Relaxed structures from a DFT study of N on Si's site at the extrinsic stacking fault on (111) in Si (Fd-3m)

They can include metastable forms, forms that only their symmetry keeps from distorting, and reference structures, such as a clean host or a free molecule. Many lattices were held, and may come from another functional. Learned potentials proposed many of the starting structures, and made any amorphous part.

A periodic cell with the fault and a point defect at one site (1 N and 239 Si atoms), relaxed in r2SCAN:
240
Lattice="11.54 -6.6626 0 0 13.3252 0 0 0 31.4439" pbc="T T T"
Si 5.771 -3.332 2.342
Si 9.617 -3.331 2.343
Si 0.002 -0.001 2.342
Si 3.851 -0.001 2.343
Si 7.695 -0.001 2.345
Si 1.926 3.332 2.343
Si 5.773 3.331 2.342
Si 9.618 3.328 2.343
Si 0.002 6.66 2.342
Si 3.849 6.662 2.345
Si 7.693 6.662 2.343
Si 1.926 9.991 2.343
Si 7.693 -4.442 3.129
Si 1.926 -1.112 3.128
Si 5.773 -1.112 3.135
Si 9.619 -1.11 3.135
Si 0.002 2.221 3.128
Si 3.851 2.221 3.129
Si 7.694 2.219 3.135
Si 1.925 5.553 3.135
Si 5.771 5.55 3.135
Si 9.618 5.551 3.128
Si 0.002 8.88 3.129
Si 3.85 8.882 3.135
Si 7.692 -4.441 5.487
Si 1.926 -1.112 5.486
Si 5.774 -1.113 5.496
Si 9.619 -1.108 5.496
Si 0.001 2.222 5.486
Si 3.851 2.222 5.487
Si 7.692 2.219 5.497
Si 5.769 5.55 5.496
Si 1.924 5.554 5.496
Si 9.617 5.551 5.486
Si 0.001 8.88 5.487
Si 3.851 8.882 5.496
Si 9.615 -5.551 6.267
Si 3.847 -2.221 6.281
Si 7.699 -2.223 6.286
Si 1.928 1.112 6.267
Si 5.768 1.107 6.287
Si 9.618 1.114 6.287
Si 0.001 4.44 6.281
Si 3.844 4.439 6.286
Si 7.696 4.442 6.281
Si 1.925 7.777 6.287
Si 5.775 7.77 6.286
Si 0.001 11.101 6.267
Si 9.614 -5.55 8.622
Si 3.844 -2.219 8.64
Si 7.703 -2.225 8.649
Si 1.927 1.112 8.622
Si 5.762 1.105 8.649
Si 9.616 1.12 8.649
Si 0 4.439 8.64
Si 3.838 4.438 8.648
Si 7.696 4.443 8.64
Si 1.925 7.783 8.649
Si 5.779 7.768 8.648
Si 0 11.101 8.622
Si 5.77 -3.331 9.421
Si 9.628 -3.342 9.44
Si 0 0 9.374
Si 3.831 -0.004 9.441
Si 7.693 0 9.427
Si 1.913 3.32 9.44
Si 5.77 3.332 9.421
Si 9.621 3.347 9.441
Si 0 6.663 9.421
Si 3.847 6.663 9.427
Si 7.709 6.659 9.44
Si 1.919 10.01 9.441
Si -0.001 0.001 11.717
Si 9.632 -3.356 11.806
Si 5.763 -3.327 11.772
Si 3.816 0 11.806
Si 7.692 0.001 11.783
Si 1.907 3.307 11.806
Si 5.776 3.336 11.772
Si 9.63 3.358 11.806
Si -0.001 6.656 11.772
Si 3.846 6.663 11.782
Si 7.723 6.663 11.806
Si 1.908 10.021 11.806
Si 7.685 -4.436 12.565
Si 1.867 -1.077 12.635
Si 5.755 -1.105 12.559
Si 9.619 -1.124 12.559
Si -0.001 2.158 12.635
Si 3.853 2.226 12.565
Si 7.703 2.232 12.559
Si 1.919 5.539 12.559
Si 5.783 5.557 12.559
Si 9.671 5.585 12.635
Si -0.001 8.876 12.565
Si 3.835 8.894 12.559
Si 7.683 -4.435 14.934
Si 9.632 -1.166 14.926
Si 5.71 -1.095 14.926
Si 3.854 2.227 14.934
Si 11.539 2.212 14.935
Si 7.733 2.266 14.926
Si 1.905 5.496 14.925
Si 5.827 5.567 14.925
Si 3.804 8.928 14.926
Si 11.539 -4.746 15.03
Si 1.657 -0.956 15.031
Si 9.88 5.706 15.03
N 11.538 -6.661 15.716
Si 9.658 -3.423 15.711
Si 5.753 -3.321 15.711
Si 3.743 0.011 15.711
Si 7.692 0.001 15.699
Si 11.539 -0.017 15.711
Si 1.879 3.24 15.711
Si 5.784 3.342 15.711
Si 9.674 3.416 15.711
Si 3.845 6.664 15.699
Si 7.793 6.673 15.711
Si 1.863 10.078 15.711
Si 11.539 -6.662 17.722
Si 7.692 0.001 18.049
Si 3.845 6.664 18.049
Si 5.761 -3.326 18.056
Si 9.611 -3.334 18.05
Si 3.844 0.006 18.05
Si 11.539 -0.008 18.056
Si 1.926 3.329 18.05
Si 5.776 3.337 18.056
Si 9.62 3.33 18.05
Si 7.693 6.669 18.05
Si 1.917 9.993 18.05
Si 9.662 -5.578 18.743
Si 1.876 1.085 18.743
Si 11.539 4.496 18.743
Si 3.838 -2.216 18.836
Si 7.689 -2.221 18.836
Si 11.539 -2.228 18.836
Si 5.77 1.115 18.836
Si 9.617 1.109 18.836
Si 3.849 4.442 18.836
Si 7.699 4.447 18.836
Si 1.92 7.771 18.836
Si 5.768 7.777 18.836
Si 9.645 -5.568 21.147
Si 1.893 1.094 21.147
Si -0.001 11.139 21.147
Si 3.847 -2.221 21.207
Si 7.695 -2.222 21.208
Si 5.766 1.109 21.208
Si 9.616 1.114 21.208
Si -0.001 4.444 21.207
Si 3.843 4.441 21.208
Si 7.691 4.442 21.207
Si 1.922 7.777 21.208
Si 5.772 7.772 21.208
Si 5.771 -3.332 21.996
Si 9.62 -3.348 21.972
Si -0.001 0.001 21.995
Si 3.829 0.006 21.973
Si 7.692 0.001 21.997
Si 1.919 3.315 21.972
Si 5.768 3.331 21.996
Si 9.629 3.344 21.973
Si -0.001 6.665 21.996
Si 3.846 6.663 21.997
Si 7.709 6.668 21.972
Si 1.91 10.006 21.973
Si 5.769 -3.331 24.349
Si 9.617 -3.341 24.334
Si 3.838 0.004 24.335
Si 1.923 3.321 24.334
Si 5.771 3.332 24.349
Si 9.625 3.336 24.335
Si 0 6.662 24.349
Si 3.847 6.663 24.35
Si 7.702 6.667 24.334
Si 1.915 9.999 24.335
Si 0 0 24.351
Si 7.693 0 24.35
Si 7.694 -4.442 25.133
Si 1.923 -1.11 25.134
Si 5.764 -1.107 25.128
Si 9.617 -1.118 25.127
Si 0 2.22 25.133
Si 3.846 2.22 25.133
Si 7.7 2.224 25.127
Si 1.924 5.545 25.127
Si 5.777 5.556 25.127
Si 9.618 5.552 25.133
Si 0 8.884 25.134
Si 3.841 8.887 25.127
Si 7.695 -4.443 27.492
Si 1.924 -1.111 27.493
Si 5.768 -1.109 27.488
Si 9.618 -1.115 27.488
Si 0.001 2.22 27.492
Si 3.848 2.22 27.492
Si 7.698 2.222 27.488
Si 1.925 5.547 27.488
Si 5.775 5.553 27.488
Si 9.618 5.552 27.492
Si 0.001 8.883 27.492
Si 3.845 8.885 27.488
Si 9.618 -5.553 28.281
Si 3.847 -2.221 28.28
Si 7.693 -2.221 28.277
Si 1.925 1.11 28.281
Si 5.773 1.111 28.277
Si 9.619 1.107 28.277
Si 0.002 4.44 28.28
Si 3.851 4.442 28.277
Si 7.696 4.441 28.28
Si 1.925 7.77 28.277
Si 5.77 7.774 28.277
Si 0.001 11.103 28.281
Si 9.618 -5.553 30.64
Si 3.848 -2.222 30.639
Si 7.694 -2.221 30.637
Si 1.926 1.109 30.64
Si 5.774 1.11 30.637
Si 9.619 1.107 30.637
Si 0.002 4.44 30.639
Si 3.85 4.441 30.637
Si 7.696 4.441 30.639
Si 1.926 7.77 30.637
Si 5.771 7.773 30.637
Si 0.002 11.102 30.64
Si 5.771 -3.332 31.427
Si 9.618 -3.331 31.427
Si 0.003 -0.001 31.427
Si 3.851 -0.001 31.427
Si 7.696 -0.001 31.429
Si 1.927 3.331 31.427
Si 5.774 3.33 31.427
Si 9.618 3.328 31.427
Si 0.002 6.66 31.427
Si 3.849 6.661 31.428
Si 7.694 6.662 31.427
Si 1.926 9.991 31.427

A periodic cell with the fault and a point defect at one site (1 N and 239 Si atoms), relaxed in r2SCAN:
240
Lattice="11.54 -6.6626 0 0 13.3252 0 0 0 31.4439" pbc="T T T"
Si 5.77 -3.329 2.346
Si 9.619 -3.332 2.347
Si 3.847 0 2.346
Si 1.924 3.331 2.346
Si 5.77 3.331 2.346
Si 9.615 3.33 2.346
Si 0.002 6.661 2.346
Si 7.692 6.661 2.347
Si 1.924 9.996 2.347
Si 7.696 -0.002 2.351
Si 3.847 6.666 2.352
Si 11.537 6.66 2.351
Si 7.693 -4.442 3.131
Si 1.924 -1.109 3.137
Si 5.77 -1.109 3.137
Si 9.622 -1.114 3.14
Si 0.001 2.22 3.137
Si 3.847 2.221 3.134
Si 7.692 2.22 3.137
Si 9.611 5.549 3.14
Si 1.924 5.551 3.137
Si 5.769 5.551 3.137
Si 0 8.883 3.131
Si 3.847 8.889 3.14
Si 7.694 -4.442 5.487
Si 1.924 -1.108 5.497
Si 5.77 -1.108 5.497
Si 9.627 -1.117 5.502
Si 0.003 2.219 5.497
Si 3.847 2.22 5.492
Si 7.691 2.219 5.497
Si 9.606 5.546 5.502
Si 1.926 5.55 5.497
Si 5.767 5.55 5.497
Si 0 8.883 5.487
Si 3.847 8.895 5.501
Si 3.847 -2.207 6.301
Si 7.696 -2.222 6.276
Si 1.927 1.112 6.287
Si 5.767 1.112 6.287
Si 9.619 1.109 6.276
Si 0.013 4.434 6.301
Si 3.847 4.437 6.287
Si 7.681 4.434 6.301
Si 11.538 4.441 6.276
Si 1.924 7.775 6.276
Si 5.77 7.775 6.276
Si 9.615 7.771 6.276
Si 7.698 -2.222 8.631
Si 1.929 1.113 8.648
Si 5.765 1.113 8.648
Si 9.62 1.107 8.63
Si 3.847 4.436 8.648
Si 11.537 4.44 8.63
Si 1.925 7.776 8.63
Si 5.77 7.776 8.631
Si 9.614 7.77 8.63
Si 3.847 -2.195 8.668
Si 0.023 4.428 8.668
Si 7.671 4.428 8.668
Si 5.772 -3.327 9.418
Si 9.621 -3.335 9.418
Si 7.696 -0.001 9.411
Si 9.614 3.328 9.418
Si 0.005 6.661 9.418
Si 3.847 6.664 9.411
Si 7.69 6.661 9.418
Si 11.539 6.661 9.411
Si 1.923 9.998 9.418
Si 3.847 0.036 9.48
Si 1.956 3.312 9.481
Si 5.738 3.312 9.48
Si 5.771 -3.331 11.769
Si 9.617 -3.333 11.769
Si 0.001 -0.001 11.761
Si 7.694 0 11.761
Si 9.617 3.329 11.769
Si 0.002 6.662 11.769
Si 3.847 6.662 11.761
Si 7.692 6.662 11.769
Si 1.923 9.994 11.769
Si 3.847 0.051 11.864
Si 1.968 3.305 11.864
Si 5.726 3.305 11.864
Si 9.618 -1.111 12.549
Si 9.617 5.551 12.549
Si 3.847 8.884 12.549
Si 7.694 -4.442 12.554
Si 1.921 -1.108 12.554
Si 5.773 -1.108 12.554
Si 0.001 2.216 12.554
Si 7.693 2.216 12.554
Si 1.928 5.553 12.554
Si 5.766 5.553 12.554
Si 0.001 8.883 12.554
Si 3.847 2.22 12.878
Si 7.693 -4.442 14.921
Si 9.633 -1.12 14.919
Si 1.962 -1.014 14.915
Si 5.732 -1.014 14.915
Si 0.102 2.205 14.915
N 3.847 2.219 14.934
Si 7.592 2.205 14.915
Si 1.988 5.47 14.915
Si 5.706 5.471 14.915
Si 9.6 5.542 14.919
Si 0.001 8.883 14.921
Si 3.847 8.902 14.919
Si 3.847 0.309 15.59
Si 2.189 3.177 15.591
Si 5.505 3.177 15.591
Si 5.758 -3.273 15.696
Si 9.673 -3.35 15.695
Si 7.704 -0.006 15.702
Si 9.56 3.312 15.696
Si 0.045 6.623 15.696
Si 7.649 6.622 15.696
Si 3.847 6.674 15.702
Si 11.53 6.656 15.702
Si 1.936 10.052 15.695
Si 5.77 -3.319 18.041
Si 9.628 -3.338 18.041
Si 0.003 0.001 18.05
Si 7.692 0 18.05
Si 3.848 0.069 17.969
Si 1.984 3.297 17.97
Si 5.712 3.297 17.97
Si 9.607 3.325 18.041
Si 0.011 6.656 18.041
Si 3.847 6.66 18.05
Si 7.683 6.657 18.041
Si 1.924 10.006 18.04
Si 3.847 -2.175 18.777
Si 7.702 -2.221 18.83
Si 1.929 1.113 18.837
Si 5.766 1.113 18.838
Si 9.621 1.102 18.83
Si 0.04 4.419 18.777
Si 3.848 4.436 18.838
Si 7.655 4.419 18.777
Si 11.532 4.443 18.83
Si 1.929 7.78 18.83
Si 5.765 7.78 18.83
Si 9.614 7.765 18.83
Si 3.847 -2.199 21.17
Si 7.699 -2.222 21.204
Si 1.926 1.111 21.21
Si 5.769 1.111 21.21
Si 9.62 1.106 21.204
Si 0.019 4.431 21.171
Si 3.847 4.439 21.21
Si 7.675 4.431 21.171
Si 11.535 4.441 21.204
Si 1.926 7.778 21.204
Si 5.768 7.778 21.204
Si 9.614 7.769 21.204
Si 5.764 -3.322 21.981
Si 9.628 -3.331 21.982
Si -0.001 -0.001 21.994
Si 3.847 0.003 21.999
Si 7.695 -0.001 21.994
Si 1.926 3.33 21.999
Si 5.768 3.33 22
Si 9.606 3.332 21.982
Si 0.005 6.653 21.981
Si 3.847 6.664 21.994
Si 7.689 6.653 21.981
Si 1.93 10.003 21.982
Si 5.767 -3.328 24.34
Si 9.622 -3.33 24.341
Si 9.612 3.332 24.341
Si 0.002 6.657 24.34
Si 7.692 6.657 24.341
Si 1.927 9.998 24.341
Si 0 -0.001 24.35
Si 3.847 0 24.355
Si 7.694 0 24.351
Si 1.923 3.331 24.355
Si 5.77 3.331 24.355
Si 3.847 6.663 24.351
Si 7.693 -4.442 25.122
Si 1.923 -1.111 25.139
Si 5.771 -1.111 25.139
Si 9.618 -1.112 25.134
Si 0 2.22 25.139
Si 3.847 2.221 25.141
Si 7.694 2.22 25.139
Si 1.924 5.553 25.139
Si 5.77 5.553 25.139
Si 9.615 5.551 25.135
Si 0 8.883 25.122
Si 3.847 8.885 25.134
Si 7.693 -4.442 27.486
Si 1.923 -1.111 27.497
Si 5.771 -1.111 27.497
Si 9.617 -1.111 27.494
Si -0.001 2.22 27.497
Si 3.847 2.221 27.5
Si 7.694 2.22 27.497
Si 1.923 5.553 27.497
Si 5.77 5.553 27.497
Si 9.616 5.551 27.494
Si 0 8.883 27.486
Si 3.847 8.884 27.494
Si 3.847 -2.221 28.284
Si 7.694 -2.223 28.282
Si 1.922 1.11 28.286
Si 5.771 1.11 28.286
Si 9.618 1.11 28.282
Si 0 4.441 28.284
Si 3.846 4.443 28.286
Si 7.693 4.441 28.284
Si 1.923 7.774 28.282
Si 5.771 7.775 28.282
Si 9.615 7.772 28.282
Si -0.001 11.103 28.282
Si 3.846 -2.221 30.642
Si 7.694 -2.222 30.642
Si 1.922 1.109 30.645
Si 5.771 1.109 30.645
Si 9.618 1.11 30.642
Si 0 4.441 30.642
Si 3.846 4.443 30.645
Si 7.693 4.441 30.643
Si 11.539 4.44 30.642
Si 1.923 7.774 30.642
Si 5.77 7.774 30.642
Si 9.615 7.772 30.642
Si 5.77 -3.33 31.431
Si 9.617 -3.332 31.431
Si 3.846 0 31.432
Si 7.695 -0.002 31.434
Si 1.923 3.331 31.432
Si 5.77 3.331 31.432
Si 9.616 3.33 31.431
Si 0.001 6.662 31.431
Si 3.847 6.665 31.434
Si 7.692 6.662 31.432
Si 11.537 6.661 31.434
Si 1.923 9.995 31.431

A periodic cell with the fault and a point defect at one site (1 N and 239 Si atoms), relaxed in r2SCAN:
240
Lattice="11.54 -6.6626 0 0 13.3252 0 0 0 31.4439" pbc="T T T"
Si 5.769 -3.331 2.349
Si 9.617 -3.332 2.349
Si 3.846 -0.002 2.349
Si 1.922 3.331 2.348
Si 5.771 3.331 2.348
Si 9.615 3.33 2.349
Si 0.001 6.661 2.349
Si 7.692 6.661 2.349
Si 1.923 9.994 2.349
Si 7.698 -0.003 2.358
Si 3.846 6.667 2.358
Si 11.535 6.659 2.358
Si 7.693 -4.442 3.134
Si 5.77 -1.112 3.139
Si 9.624 -1.116 3.149
Si -0.001 2.22 3.139
Si 3.846 2.22 3.131
Si 7.693 2.221 3.139
Si 9.608 5.547 3.148
Si 1.923 5.552 3.139
Si 5.77 5.552 3.139
Si 0 8.883 3.134
Si 3.846 8.892 3.149
Si 1.923 12.214 3.14
Si 7.693 -4.442 5.491
Si 1.922 -1.11 5.498
Si 5.771 -1.11 5.498
Si 9.633 -1.12 5.513
Si 0 2.219 5.498
Si 3.847 2.22 5.487
Si 7.693 2.218 5.498
Si 9.6 5.542 5.512
Si 1.925 5.553 5.498
Si 5.768 5.553 5.498
Si 0 8.883 5.491
Si 3.847 8.902 5.513
Si 3.847 -2.196 6.316
Si 7.698 -2.223 6.281
Si 1.925 1.111 6.276
Si 5.768 1.111 6.276
Si 9.62 1.106 6.281
Si 0.022 4.428 6.316
Si 3.846 4.439 6.276
Si 7.671 4.428 6.315
Si 11.535 4.44 6.281
Si 1.924 7.777 6.281
Si 5.769 7.777 6.281
Si 9.613 7.769 6.281
Si 7.701 -2.222 8.636
Si 1.929 1.113 8.631
Si 5.765 1.113 8.631
Si 9.621 1.103 8.636
Si 3.847 4.435 8.631
Si 11.532 4.441 8.636
Si 1.927 7.78 8.636
Si 5.767 7.78 8.636
Si 9.612 7.766 8.636
Si 3.846 -2.176 8.69
Si 0.04 4.418 8.69
Si 7.653 4.418 8.69
Si 5.77 -3.319 9.423
Si 9.627 -3.338 9.423
Si 0.002 0.001 9.412
Si 7.692 0 9.412
Si 9.605 3.325 9.423
Si 0.011 6.656 9.423
Si 3.847 6.661 9.412
Si 7.683 6.655 9.423
Si 1.923 10.006 9.423
Si 3.847 0.069 9.496
Si 1.984 3.297 9.497
Si 5.709 3.296 9.497
Si 5.758 -3.274 11.77
Si 9.673 -3.349 11.77
Si 7.704 -0.006 11.762
Si 9.56 3.313 11.77
Si 0.044 6.623 11.77
Si 7.65 6.623 11.769
Si 3.847 6.675 11.762
Si 11.53 6.657 11.762
Si 1.936 10.051 11.77
Si 3.847 0.304 11.876
Si 2.189 3.179 11.877
Si 5.504 3.179 11.878
Si 7.694 -4.442 12.546
Si 9.633 -1.12 12.548
N 3.847 2.223 12.538
Si 9.601 5.543 12.547
Si 0 8.883 12.546
Si 3.847 8.902 12.548
Si 1.961 -1.015 12.551
Si 5.733 -1.015 12.551
Si 0.102 2.205 12.551
Si 7.591 2.206 12.551
Si 1.988 5.472 12.551
Si 5.706 5.472 12.551
Si 3.847 2.221 14.582
Si 7.693 -4.442 14.913
Si 1.92 -1.108 14.912
Si 5.773 -1.107 14.912
Si 9.618 -1.111 14.917
Si 0.001 2.217 14.912
Si 7.693 2.217 14.912
Si 1.928 5.554 14.912
Si 5.766 5.554 14.912
Si 9.616 5.552 14.917
Si 0 8.883 14.913
Si 3.847 8.884 14.917
Si 3.847 0.052 15.6
Si 1.968 3.305 15.6
Si 5.726 3.306 15.6
Si 5.771 -3.33 15.696
Si 9.617 -3.333 15.697
Si 0 0 15.703
Si 7.694 0 15.704
Si 9.616 3.33 15.697
Si 0.002 6.663 15.696
Si 3.847 6.663 15.704
Si 7.692 6.663 15.697
Si 1.922 9.995 15.697
Si 5.771 -3.327 18.046
Si 9.62 -3.335 18.046
Si 3.847 0.037 17.983
Si 1.956 3.312 17.983
Si 5.738 3.312 17.983
Si 9.613 3.328 18.046
Si 0.005 6.661 18.046
Si 7.689 6.661 18.046
Si 1.922 9.998 18.046
Si 7.695 -0.001 18.051
Si 3.847 6.664 18.051
Si 11.539 6.661 18.051
Si 3.847 -2.195 18.798
Si 7.697 -2.221 18.836
Si 1.928 1.113 18.818
Si 5.765 1.113 18.819
Si 9.619 1.107 18.836
Si 0.023 4.428 18.798
Si 3.847 4.436 18.819
Si 7.67 4.428 18.799
Si 11.536 4.441 18.836
Si 1.925 7.776 18.836
Si 5.768 7.776 18.836
Si 9.615 7.77 18.836
Si 3.846 -2.208 21.184
Si 7.696 -2.222 21.209
Si 1.927 1.112 21.197
Si 5.767 1.112 21.198
Si 9.619 1.108 21.209
Si 0.011 4.434 21.184
Si 3.847 4.437 21.198
Si 7.682 4.435 21.185
Si 11.537 4.44 21.209
Si 1.924 7.775 21.209
Si 5.769 7.775 21.209
Si 9.615 7.77 21.21
Si 5.765 -3.326 21.99
Si 9.624 -3.331 21.991
Si 0.003 0.001 21.994
Si 3.847 0.003 21.994
Si 7.691 0.001 21.994
Si 1.926 3.329 21.994
Si 5.767 3.329 21.994
Si 9.609 3.332 21.991
Si 0.003 6.655 21.99
Si 3.847 6.659 21.994
Si 7.691 6.655 21.991
Si 1.928 9.999 21.991
Si 5.767 -3.33 24.348
Si 9.62 -3.331 24.349
Si 9.613 3.332 24.349
Si 0 6.658 24.348
Si 7.693 6.658 24.349
Si 1.926 9.995 24.349
Si 0.002 0 24.351
Si 3.846 0 24.352
Si 7.691 0 24.351
Si 1.924 3.33 24.352
Si 5.769 3.33 24.352
Si 3.846 6.66 24.351
Si 7.693 -4.442 25.132
Si 1.924 -1.111 25.14
Si 5.769 -1.111 25.14
Si 9.616 -1.111 25.138
Si 0.001 2.22 25.14
Si 3.847 2.22 25.143
Si 7.692 2.22 25.14
Si 1.923 5.55 25.14
Si 5.769 5.551 25.14
Si 9.617 5.552 25.138
Si 0 8.883 25.132
Si 3.846 8.882 25.138
Si 7.693 -4.443 27.494
Si 1.923 -1.111 27.499
Si 5.77 -1.111 27.499
Si 9.616 -1.111 27.497
Si 0 2.22 27.499
Si 3.846 2.22 27.503
Si 7.693 2.22 27.499
Si 1.923 5.551 27.499
Si 5.769 5.551 27.499
Si 9.617 5.552 27.497
Si 0 8.882 27.494
Si 3.846 8.882 27.497
Si 9.616 -5.553 28.286
Si 7.693 -2.222 28.286
Si 1.922 1.109 28.29
Si 5.77 1.109 28.29
Si 9.617 1.11 28.286
Si -0.001 4.441 28.286
Si 3.846 4.442 28.29
Si 7.693 4.441 28.286
Si 1.922 7.772 28.286
Si 5.77 7.772 28.286
Si 0 11.103 28.286
Si 3.846 11.103 28.286
Si 9.616 -5.553 30.646
Si 7.693 -2.222 30.646
Si 1.921 1.108 30.649
Si 5.771 1.108 30.649
Si 9.617 1.11 30.646
Si -0.001 4.441 30.645
Si 3.846 4.443 30.649
Si 7.693 4.441 30.644
Si 1.923 7.773 30.646
Si 5.77 7.772 30.646
Si -0.001 11.103 30.646
Si 3.846 11.103 30.645
Si 5.769 -3.332 31.434
Si 9.617 -3.332 31.434
Si 3.846 -0.002 31.434
Si 7.696 -0.002 31.439
Si 1.922 3.331 31.434
Si 5.77 3.331 31.434
Si 9.616 3.331 31.434
Si 0 6.661 31.434
Si 3.846 6.665 31.44
Si 7.693 6.661 31.434
Si 11.537 6.66 31.44
Si 1.923 9.993 31.434
